First-principles data

We ran r²SCAN+rVV10//rev-vdW-DF2 on NH2NH on Mo(110) at an initial Cp coverage of 2.3 nm⁻² (periodic surface cell of 1.75 square nanometres) (remark: the same calculation in rev-vdW-DF2 missed its lab check on clean surfaces; the clean surface's cell may differ in width) and found that its change in adsorption energy from the clean surface (positive if weaker) is 0.30 eV. We ran RPBE//rev-vdW-DF2 on AlH3(N(CH3)3) adsorbed on Al/Ni-terminated NiAl(110) precovered with 1.2 iPr-amd per nm² (1.64 nm² cell, iPr-amd: N,N'-diisopropylacetamidinate) (remark: the same calculation in rev-vdW-DF2 missed its lab check on clean surfaces; the clean surface's cell may differ in width) and found that its change in adsorption energy from the clean surface (positive if weaker) is 0.75 eV. We ran RPBE//rev-vdW-DF2 on CH2OH on EtCp-precovered Ru(0001) (1.9 EtCp/nm²) (periodic surface cell of 1.59 square nanometres) (remark: the same calculation in rev-vdW-DF2 missed its lab check on clean surfaces; the clean surface's cell may differ in width) and found that its change in adsorption energy from the clean surface (positive if weaker) is 0.36 eV. We ran r²SCAN+rVV10//rev-vdW-DF2 on Ni(CH2CHCH2)Cp adsorbed on Si-terminated NiSi2(111) precovered with 5.2 I per nm² (periodic surface cell of 1.15 square nanometres) (remark: the same calculation in rev-vdW-DF2 missed its lab check on clean surfaces; it binds differently on the clean surface) and found that its change in adsorption energy from the clean surface (positive if weaker) is 0.80 eV. We ran r²SCAN+rVV10//rev-vdW-DF2 on adsorbed Co(CO) on CoSi(100) (mixed Co/Si termination, SiCl precoverage 9.4 nm⁻²) (periodic surface cell of 1.17 square nanometres) (remark: the same calculation in rev-vdW-DF2 missed its lab check on clean surfaces; the layer rearranges into a higher form than its reference, and a lower one may exist; the energy of spin polarization is rev-vdW-DF2's; the slab's lower magnetic state isn't used) and found that its change in adsorption energy from the clean surface (positive if weaker) is 0.09 eV. We ran optB88-vdW//rev-vdW-DF2 on NH2 adsorbed on Ir(111) precovered with 1.2 (EtCp) per nm² (1.61 nm² cell) (remark: the same calculation in rev-vdW-DF2 missed its lab check on clean surfaces; the clean surface's cell may differ in width) and found that its change in adsorption energy from the clean surface (positive if weaker) is 0.20 eV. When Ni(CH2CHCH2)Cp adsorbed on Ni/Si-terminated NiSi(111) precovered with 13.0 Si per nm² (periodic surface cell of 1.16 square nanometres) is calculated with rev-vdW-DF2 (remark: this method missed its lab check on clean surfaces; it binds differently on the clean surface), the change in adsorption energy from the clean surface (positive if weaker) is 1.27 eV. We ran RPBE//rev-vdW-DF2 on AlH3(N(CH3)3) adsorbed on Al-terminated θ-CuAl2(001) precovered with 1.1 dmap per nm² (1.83 nm² cell, dmap: 1-dimethylamino-2-propoxide) (remark: the same calculation in rev-vdW-DF2 missed its lab check on clean surfaces; the surface itself rearranges; the clean surface's cell may differ in width) and found that its change in adsorption energy from the clean surface (positive if weaker) is 0.23 eV. When Rh(Me-amd)(CO)2 adsorbed on Rh(111) precovered with 23.5 B per nm² (1.57 nm² cell, Me-amd: N,N'-dimethylacetamidinate) is calculated with r²SCAN+rVV10//rev-vdW-DF2 (remark: the same calculation in rev-vdW-DF2 missed its lab check on clean surfaces; the surface itself rearranges; an adsorbed state may be short-lived; the layer has a lower arrangement that the search missed; the search may have missed a lower arrangement of the layer; the slab's lower magnetic state isn't used; it binds differently on the clean surface), the change in adsorption energy from the clean surface (positive if weaker) is 1.13 eV. When Co(EtCp) adsorbed on Si-terminated CoSi2(111) precovered with 16.1 Si per nm² (periodic surface cell of 1.49 square nanometres) is calculated with r²SCAN+rVV10//rev-vdW-DF2 (remark: the same calculation in rev-vdW-DF2 missed its lab check on clean surfaces; the clean surface's cell may differ in width), the change in adsorption energy from the clean surface (positive if weaker) is 0.35 eV. When atomic Ti adsorbed on Si-terminated C54-TiSi2(111) precovered with 2.2 Ti(Cp) per nm² (1.82 nm² cell) is calculated with rev-vdW-DF2 (remark: this method missed its lab check on clean surfaces; the program warned about an electronic state; the clean surface's cell may differ in width), the change in adsorption energy from the clean surface (positive if weaker) is 0.34 eV. We ran rev-vdW-DF2 on Al(CH3)3 adsorbed on Al-terminated RuAl(100) precovered with 2.5 acac per nm² (1.61 nm² cell, acac: acetylacetonate) (remark: this method missed its lab check on clean surfaces; the clean surface's cell may differ in width; it binds differently on the clean surface) and found that its change in adsorption energy from the clean surface (positive if weaker) is 0.01 eV.